Computed values

| Compound | Symmetry | Theory | Remark | Direction-averaged hole mass mh (harmonic mean) [m0] |
|---|---|---|---|---|
| Al3Ta3N8 | Pm | DFT-r2SCAN | doubtful | 1.395 |
| Al2BAs3 | P3m1 | DFT-PBE | doubtful: the gap is so narrow that the bands may be inverted | 0.197 |